DFT results

Crystal & Case & Method & Remark & Result \\
\hline
wurtzite-type AlN with scandium on 41.7% of the cation sites, filling adjoining basal planes sequentially & no applied stress or strain, modeled with an Al28Sc20N48 cell & r2SCAN+rVV10 & - & density 3.370 g/cm³; effective polar phonon frequency (perpendicular to c) 591 cm-1; effective polar phonon frequency (along c) 536 cm-1 \\
0.5 ML O(3-fold hollow)/Mo(110)-(2×1) & N atom (bonded to 2 C, and to 2 Mo of the surface) of intact adsorbed pyridine, surface coverage 0.89 nm⁻² & r2SCAN ΔSCF on r2SCAN+rVV10 geometries & its lab check passed, but had no case like this & core-level N 1s binding energy (from the Fermi level, calibrated to one measured line) 399.29 eV \\